PBEsol on r2SCAN+rVV10 geometries run on shorted metal-ferroelectric-metal structure of Pca2_1 Hf0.5Zr0.5O2(001) with W(110) as top and bottom electrodes, 8 cation monolayers of ordered alloy, misfit taken up by straining the bcc W, abrupt interfaces, no domain walls, 1/2 ML of O added at the top interface (ML = one per outermost cation), downward polarization referred to cubic fluorite (remark: not checked against measurements; includes any change in the interface's reconstruction) finished: energy change from the stoichiometric interface (relative to O2 at 0 K, uncorrected) = -3.88 eV per O added
r2SCAN-D4//ωB97X-D3(BJ) run on gaseous CCl, name: chloromethylidyne radical (remark: this method's mean absolute error is over its lab check's limit) finished: adiabatic electron affinity = 1.36 eV